Ru (space group P6_3/mmc, #194), Co replacing Ru at the I_1 fault, (0001) plane,; PBEsol on r²SCAN geometries (remark: not checked against measurements; the reference site may not be converged; this method finds another magnetic state); segregation energy (on the site nearest the fault plane, negative if bound) -0.032 eV